HSE run on 4H-silicon carbide, (Ti_Si–Oᵢ) defect complex, lowest-energy configuration for each charge state (remark: not checked against measurements) finished: (0/-2) charge transition level above the VBM at -1.5% hydrostatic volume change = 2.580 eV, (0/-2) charge transition level above the VBM at +1.5% hydrostatic volume change = 2.580 eV, CTL (0/-2) referenced to the valence band edge, -2% in-plane biaxial strain on (001) = 2.649 eV, CTL (0/-2) referenced to the valence band edge, +2% in-plane biaxial strain on (001) = 2.333 eV, thermodynamic transition level (0/-2) relative to the valence band maximum, uniaxial stress along [100] giving -1% strain, energetically preferred orientation = 2.557 eV, thermodynamic transition level (0/-2) relative to the valence band maximum, uniaxial stress along [100] giving +1% strain, energetically preferred orientation = 2.521 eV